First-principles data

DD-PBE0 on HSE06 geometries run on HfO2 (hafnium dioxide) in No. 29, Sr_Hf-Sr_Hf pair, charge -1, spin 1/2, about C1 symmetry, nucleus: Sr with 8 O at 2.33 to 2.96 Å, part of the defect, 2.33 Å from the atom with the most spin (remark: the electron may be partly the host's own) finished: quadrupole coupling eQVzz/h of ⁸⁷Sr = -84.1 MHz, net spin on the atom (in its Voronoi cell) = 0.023 electrons